According to HSE06, a P-for-N substitution adjacent to a Mg-for-Ga substitution in α-GaN (charge 0, spin 1/2, about C3v symmetry, nucleus: Ga with 4 N at 1.94 to 1.95 Å, 4.6 Å from the atom with the most spin, mean of 6 alike) (remark: the isotropic part lacks core polarization) has an isotropic ⁶⁹Ga hyperfine coupling a of -6.87 MHz and an axial ⁶⁹Ga hyperfine coupling b (A∥ = a + 2b) of 0.83 MHz.
At the PBEsol on HSE06 geometries level, a Br-for-O substitution in monoclinic Ga₂O₃ (charge +2, spin 1/2, on the O site with 3 Ga at a mean 1.91 Å, about C1 symmetry, nucleus: Ga with 5 O at 1.90 to 2.05 Å and 1 Br at 2.64 Å, 4.91 Å from the atom with the most spin) (remark: this charge is never the stable one; the isotropic part lacks core polarization) shows an isotropic ⁶⁹Ga hyperfine coupling a of -11.8 MHz and an axial ⁶⁹Ga hyperfine coupling b (A∥ = a + 2b) of 2.99 MHz.
According to DD-PBE0 on HSE06 geometries, interstitial Fe in zinc-blende GaAs (F-43m) (charge +1, spin 3/2, about C3v symmetry, nucleus: Ga with 4 As at 2.45 to 2.47 Å, 4.74 Å from the atom with the most spin, mean of 3 alike) (remark: the isotropic part lacks core polarization) has an isotropic ⁶⁹Ga hyperfine coupling a of 6.47 MHz and an axial ⁶⁹Ga hyperfine coupling b (A∥ = a + 2b) of 0.55 MHz.